Calculated properties

## Ba$_2$LaO$_3$ [Immm, no. 71]
anisotropic Eliashberg theory in r2SCAN results
anisotropic Migdal–Eliashberg critical temperature T$_c$ (r²SCAN, SOC-corrected where applicable): 0.7 K

## Hf$_3$As$_2$ [Pnma, no. 62]
r2SCAN results
bulk modulus K: 143 GPa